First-principles data

With DFT-PBEsol, we obtain for Cu incorporated on the Mn sublattice in manganese platinum antimonide MnPtSb (P42/mmc) (25% Cu substitution) a near-Fermi-level density of states (DOS, window half-width ≈ 0.4 eV) of 0.494 states/eV per atom, a spin polarization P close to the Fermi level of -15.67 %, a net spin magnetization integrated over the cell of 13.31 μB and a maximum spin magnetic moment on a single atom of 3.979 μB.

With DFT (LDA), we obtain for a neutral missing Ti atom in titanium cobalt nickel silicide TiCoNiSi6 (P3m1) (36 atoms per supercell) a near-Fermi-level density of states (DOS, window half-width ≈ 0.4 eV) of 0.312 states/eV per atom.

Calculations on S substituting for P (4-fold site) in InBP2 (R3m) (1 in 14) with DFT-r2SCAN yield a near-Fermi-level density of states (DOS, window half-width ≈ 0.4 eV) of 0.186 states/eV per atom.

With DFT-PBE, we obtain for a neutral Co-on-Ni antisite (site 1 of 2) in cobalt nickel silicide CoNi3Si8 (Pmmm) (24 atoms per supercell) a near-Fermi-level density of states (DOS, window half-width ≈ 0.4 eV) of 0.172 states/eV per atom.

With r2SCAN+rVV10, we obtain for GeSe2 (P-3m1) (remark: doubtful) a near-Fermi-level density of states (DOS, window half-width ≈ 0.4 eV) of 0.222 states/eV per atom.

Calculations on a neutral Ni vacancy in L10 NiPt (P4/mmm) (32-atom cell) with DFT-PBEsol yield a near-Fermi-level density of states (DOS, window half-width ≈ 0.4 eV) of 1.421 states/eV per atom, a spin polarization P close to the Fermi level of -37.58 % and a maximum spin magnetic moment on a single atom of 0.856 μB.

Calculations on neutral Li at an interstitial site in TaSiC2 (R3m) (28 atoms per supercell) with DFT-r2SCAN yield a near-Fermi-level density of states (DOS, window half-width ≈ 0.4 eV) of 0.259 states/eV per atom.

Calculations on rocksalt YP with DFT-r2SCAN (remark: doubtful: the k-mesh, or the interpolation on it, may be too coarse) yield a near-Fermi-level density of states (DOS, window half-width ≈ 0.4 eV) of 0.073 states/eV per atom.

With DFT-r2SCAN, we obtain for Mo incorporated on the Ta sublattice (site 2 of 2) in zirconium tantalum carbide ZrTa4C5 (C2/m) (1 out of 12) a near-Fermi-level density of states (DOS, window half-width ≈ 0.4 eV) of 0.266 states/eV per atom.

With DFT-PBEsol, we obtain for Cd substituting for In (site 3 of 3) in In3Ga2Sb5 (R3m) (16.7% Cd) (remark: doubtful) a near-Fermi-level density of states (DOS, window half-width ≈ 0.4 eV) of 0.155 states/eV per atom.

Calculations on HfZr3N4 (Pm-3m) with DFT-r2SCAN yield a near-Fermi-level density of states (DOS, window half-width ≈ 0.4 eV) of 0.320 states/eV per atom, a shear modulus (VRH average) of 160.4 GPa, a Young's modulus (Voigt–Reuss–Hill average) of 401.9 GPa, an excess enthalpy over a mechanical mixture of Fm-3m ZrN and Fm-3m HfN of 3.274 meV atom⁻¹, a ν_H of 0.253 and a polycrystalline longitudinal sound velocity of 7.402 km s⁻¹.

Calculations on a neutral missing C atom in HfZr2CN2 (P3m1) (24 atoms per supercell) with DFT-PBEsol yield a near-Fermi-level density of states (DOS, window half-width ≈ 0.4 eV) of 0.295 states/eV per atom.

With PW91, we obtain for a sheet of SnSeTe a near-Fermi-level density of states (DOS, window half-width ≈ 0.4 eV) of 0.349 states/eV per atom.

With DFT-r2SCAN, we obtain for Ti (Cmcm) a near-Fermi-level density of states (DOS, window half-width ≈ 0.4 eV) of 1.022 states/eV per atom.

With DFT (LDA), we obtain for Ga substituting for Sn in CdSnSb2 (R3m) (1 in 7) a near-Fermi-level density of states (DOS, window half-width ≈ 0.4 eV) of 0.238 states/eV per atom.

Calculations on Sc incorporated on the W sublattice in zirconium tungsten molybdenum silicide ZrWMo2Si4 (Pmm2) (1 out of 4) with DFT-r2SCAN yield a near-Fermi-level density of states (DOS, window half-width ≈ 0.4 eV) of 0.407 states/eV per atom.